## HfO2 (Pca21), Al on Hf's site next to Ta on Hf's site, in its lowest form at each charge
DD-r²SCAN results
remark: not checked against measurements
relaxation volume (charge -1, Fermi level at the valence band top): -3.4 Å³
relaxation volume (charge -1, Fermi level at the conduction band bottom): -5.2 Å³